First-principles data

compound  symmetry  system  method  result
Sr2IrO5  Pnma  (001) surface, ending in SrO over 2 O, from the bulk band edges  r²SCAN  electron affinity χ 2.99 eV
MgNbRu2  P4/mmm  (101) surface, terminated by a half-occupied layer of Mg, with Ru beneath  r²SCAN  surface energy per unit area 2.43 J m-2
GaAl7O12  R-3  (01-12) surface, terminated by a half-occupied layer of O, with 4 O and 4 Al beneath, from the bulk band edges  r²SCAN  ionization potential 8.93 eV
LaPtIn  P-62m  (11-21) surface, terminated by a half-occupied layer of PtIn, with La beneath  r²SCAN  vacuum work function 3.47 eV